Calculated properties

[r2SCAN] (112̄0) AgZn₂Ga surface (R3m), 4.4 Å thin film: near-Fermi-level density of states (DOS, window half-width ≈ 0.2 eV) = 0.345 states/eV per atom
[TM] SrCuS₂ (Cmcm): near-Fermi-level density of states (DOS, window half-width ≈ 0.2 eV) = 0.148 states/eV per atom